crystal  space group  functional  result
AgIn(HPO$_{4}$)$_{2}$  P2$_{1}$/c, no. 14  r²SCAN  mean atomic volume 11.5 Å3/atom
fergusonite ytterbium orthoniobate  -  r²SCAN  K$_{0}$ 157 GPa
La$_{2}$PdSn$_{3}$  Cm, no. 8  r²SCAN  DOS at E$_{F}$ with SOC 0.53 per eV per atom
Mn$_{2}$Au$_{3}$  C2/m, no. 12  r²SCAN  plasma frequency 4.83 eV; Fermi velocity v$_{F}$ (rms) 7.12 ×10⁵ m/s; ρ$_{0λ}$ product 15.7 ×10⁻¹⁶ Ω m²; plasma frequency along the direction where it is lowest 4.70 eV; largest principal value of ω$_{p}$ 5.02 eV; ρλ along the most favorable axis 14.5 ×10⁻¹⁶ Ω m²